Simulation summary

r²SCAN predicts that the (100) surface of Ba2UCuO6 [I4/m] (8.5 Å film) (remark: doubtful: the result may have an error that comes from the set-up or the analysis) has a largest spin moment on one atom of 0.621 μB.